Computed values

| Formula | Space group | Case | Theory | Remark | Result | experiment |
|---|---|---|---|---|---|---|
| monoclinic BaCuB<sub>2</sub>O<sub>5</sub> | C2 | neutral O<sub>i</sub>, 27-atom host supercell, chemical potentials taken from the elemental phases | PBE | doubtful | defect formation energy 1.0 eV | - |
| monoclinic ordered SnS<sub>1.4</sub>Se<sub>0.6</sub> | Cm | - | PET-OMAD-S+D3(BJ) (machine-learned potential) | - | shear modulus (Hill average) 24.04 GPa; Young's modulus (Hill average) 60.87 GPa; Poisson's ratio (Hill average) 0.266 | - |
| monoclinic trimagnesium diantimonide | C2/m | neutral V<sub>Sb</sub>, (10-10) biaxial strain ε = -2%, 30-atom cell, Mg-rich limit | PBE+D3(BJ) | doubtful: it includes the strain energy of another functional's geometry | defect formation energy 1.4 eV | - |
| rhombohedral iron palladium (11-20) surface | R-3m | 6.8 Å thick film | MEAM (force field) | - | surface energy 2.0 J/m² | - |
| rhombohedral La<sub>2</sub>GeBr<sub>2</sub> | R-3m | 2D sheet, 1L | r²SCAN+rVV10 | - | electron affinity 4.3 eV | - |
| α-Sr2VO4 | I4/mmm | (001) surface, 18.8 Å film | PBEsol | - | mean distance to the nearest neighbour 2.096 Å; distance between the film's outermost nuclei 16.54 Å; shortest distance between two atoms 1.891 Å | - |
| stishovite (SiO2) | P42/mnm | (110) surface, 5.9 Å film | PBE+D3 | - | electron affinity 4.2 eV | SiO2 (phase not stated): electron affinity 0.9 eV |
| CoFe | Cmmm | (100) surface, 8.3 Å film | PBEsol | - | surface energy 2.9 J/m² | - |
| rhombohedral Mg<sub>2</sub>AsCl (11-20) surface | R3m | 10.9 Å thick film | RPBE | - | ionization potential 4.5 eV | - |
| molysite (iron trichloride) | R-3 | 2D sheet, 1L | optB88-vdW | not the ground state | ionization potential 7.3 eV | - |
| Li<sub>2</sub>GaPTe | - | (110)-oriented slab, thickness ≈ 10 Å, indices referred to the ordered cell | PBEsol | doubtful | density of states within about 0.2 eV of the Fermi level 0.270 states/eV per atom | - |
| NaTl-type LiZn | Fd-3m | (111) surface, 14.2 Å film | PBE | - | mean distance to the nearest neighbour 2.628 Å; distance between the film's outermost nuclei 13.44 Å; shortest distance between two atoms 2.572 Å | - |
| rhombohedral ordered AlP<sub>0.4</sub>As<sub>0.6</sub> (11-20) surface | R3m | 8.0 Å thick film | r2SCAN | - | surface energy 0.9 J/m² | - |
| tetragonal ordered Ba<sub>2</sub>AlTa<sub>0.5</sub>Nb<sub>0.5</sub>O<sub>6</sub> | I4/mmm | - | PBE | - | bulk modulus 154 GPa | - |
| rhombohedral NbSSe | R3m | - | r²SCAN+rVV10 | - | volume 21 Å³ per atom | - |
| Sn2SSe | R-3m | (11-20) surface, 8.4 Å film | r2SCAN | - | electron affinity 3.6 eV | - |